First-principles data

According to MACE-MPA-0 (machine-learned potential), a neutral ytterbium vacancy (V_Yb) in cubic YbNi4Au in #216 (24-atom supercell, referenced to the pure elements) has a defect formation enthalpy ΔHf of 3.9 eV. At the BEEF-vdW level, a neutral calcium vacancy (V_Ca) in triclinic Sr2CaIn2As4 in #2 (36-atom supercell, referenced to the pure elements) (remark: doubtful: it includes the strain energy of another functional's geometry) shows a defect formation enthalpy ΔHf of 2.6 eV. According to PET-MAD-S 1.6 (machine-learned potential), a neutral Ti vacancy in Ti6PdAu in Pm-3 (32-atom cell, from the pure elements) has a defect formation enthalpy ΔHf of 2.4 eV. According to DFT (PBEsol), a neutral lanthanum interstitial (La_i) in hexagonal LaAg3Zn2 in #191 (36-atom supercell, referenced to the pure elements) (remark: doubtful: a label or description may not fit the structure that was computed) has a defect formation enthalpy ΔHf of 1.6 eV.